DFT-LDA gives zinc-blende Sn0.5Ge0.5 an atomic volume of 27.3 Å^3/atom. MACE-MPA-0 (machine-learned potential) gives monoclinic NiCu4Al5 (space group Cm) an atomic volume of 13.8 Å^3/atom.